Calculated properties

According to B3LYP-D4/C-PCM with no outer waters, [Ru(NO$_{2}$)(H$_{2}$O)$_{5}$]²⁺ in aqueous solution (octahedral, doublet, ligand bound by 1 N; ligand, in any protonation state: nitrite) has a bond length from Ru to the ligand's N of 2.000 Å, a shortest bond length from Ru to water of 2.029 Å and a longest bond length from Ru to water of 2.155 Å.